First-principles data

Compound & Space group & Method & net magnetic moment μ [Bohr magnetons per atom] \\
\hline
Cu2HfGa & Fm-3m & r2SCAN & 0.00 \\